Calculated properties

hydroxylated β-Ga2O3(010) surface with 5.8 terminal and 5.8 bridging OH groups per nm², Br atom (bonded to Ga of the surface; accepting 3 H bonds from O) of reacted HBr (split into Br (on Ga) and H (on O)), coverage 0.73 per nm² / PBEsol ΔSCF on r2SCAN+rVV10 geometries (remark: its lab check passed, but had no case like this; other products may be lower) / Br 3d5/2 core-level binding energy (CLBE, from the surface's pre-adsorption vacuum level, aligned to one measured peak): 73.72 eV
Si(100)-(2×1), with one Br on each dimer atom, surface Br atom (bonded to Ga of the adsorbate; 2.7 Å above the adsorbate-free surface's top heavy atom) beside reacted GaMe3 (split into C2H6BrGa (with Br from the slab, with no bond to the surface) and CH3 (on Si)), coverage 0.85 per nm² / HSE06 ΔSCF on r2SCAN+rVV10 geometries (remark: its lab check passed, but had no case like this; other products may be lower) / Br 3d5/2 core-level binding energy (CLBE, from the surface's pre-adsorption vacuum level, aligned to one measured peak): 74.02 eV
Ru(0001) slab with an ordered (2×2) overlayer of O adatoms in threefold hcp positions (¼ monolayer), Br atom (in Br3Ti; bonded to Ti, and to 3 Ru of the surface) of reacted TiBr4 (split into Br3Ti (on O and Ru) and Br (on Ru)), coverage 0.99 per nm² / RPBE ΔSCF on r2SCAN+rVV10 geometries (remark: its lab check passed, but had no case like this; other products may be lower) / Br 3d5/2 core-level binding energy (CLBE, Fermi-level reference, aligned to one measured peak): 69.49 eV
hydroxylated (-111) surface of monoclinic HfO2 with 2.3 terminal and 2.3 bridging OH groups per nm², Br atom (bonded to Si, and to Hf of the surface; one of 2 alike) of intact adsorbed SiBr4, coverage 0.76 per nm² / HSE06 ΔSCF on r2SCAN+rVV10 geometries (remark: its lab check passed, but had no case like this; partly dissociated, with a bond stretched by over 18%; at best metastable, as a reacted form is lower) / Br 3d5/2 core-level binding energy (CLBE, from the surface's pre-adsorption vacuum level, aligned to one measured peak): 74.11 eV
AlN(0001) with a 3:4 ratio of adsorbed F to top-layer Al, Br atom (bonded to Al of the surface; accepting an H bond from F) of reacted HBr (split into Br (on Al) and H (on F)), coverage 1.00 per nm² / HSE06 ΔSCF on r2SCAN+rVV10 geometries (remark: its lab check passed, but had no case like this; the slab has an unscreened polarization field; the slab's own field lowers the top's lines by roughly 0.55 eV against the substrate's; other products may be lower) / Br 3d5/2 core-level binding energy (CLBE, from the surface's pre-adsorption vacuum level, aligned to one measured peak): 75.88 eV
(0001) surface of β-Si3N4 with 6.0 F/nm² and 6.0 NH/nm², Br atom (bonded to Hf; one of 4 alike) of intact adsorbed HfBr4, coverage 0.67 per nm² / r2SCAN ΔSCF on r2SCAN+rVV10 geometries (remark: its lab check passed, but had no case like this) / Br 3d5/2 core-level binding energy (CLBE, from the surface's pre-adsorption vacuum level, aligned to one measured peak): 74.87 eV
bare Rh(111) surface, Br atom (bonded to Ti, and to 3 Rh of the surface) of intact adsorbed TiBr4, coverage 1.01 per nm² / r2SCAN ΔSCF on r2SCAN+rVV10 geometries (remark: its lab check passed, but had no case like this; partly dissociated, with a bond stretched by over 18%) / Br 3d5/2 core-level binding energy (CLBE, Fermi-level reference, aligned to one measured peak): 68.95 eV